{"compound": "Li₂MgBr₂Cl₂", "space_group": "Cmmm", "method": "TM", "electron band mass [m0]": 0.34}